DFT results

We ran HSE06 on a Si atom (bonded to 1 H at 1.60 Å and 3 Si at 2.32 to 2.33 Å; bonded to the added H; 8.7 Å into the Si from the interface) at interstitial H (charge +1; 8.1 Å into the Si from the interface) in a stack of SiO2/Si(001) (biaxial strain: 1.5%, compressive) (remark: one small model of the interface) and found that its net charge on Si from ground-state IAO population analysis is 0.22 e.
We ran HSE06 (relaxed in HSE06) + transition-state theory with r2SCAN prefactors on hydrogen interstitial (H_i) in amorphous Ga-Zn oxide with Ga:Zn = 2:1 (168-atom model no. 1) (remark: a learned potential made the glass; the activation energy is too high, to judge by measurements) and found that its log10 of the defect diffusion coefficient in cm²/s at 100 °C, with the Fermi level at the CBM and trapping at charge -1 is -16.8, its log10 of the defect diffusion coefficient in cm²/s at 200 °C, with the Fermi level at the CBM and trapping at charge -1 is -13.4, its log10 of the defect diffusion coefficient in cm²/s at 300 °C, with the Fermi level at the CBM and trapping at charge -1 is -11.3 and its log10 of the defect diffusion coefficient in cm²/s at 400 °C, with the Fermi level at the CBM and trapping at charge -1 is -9.8.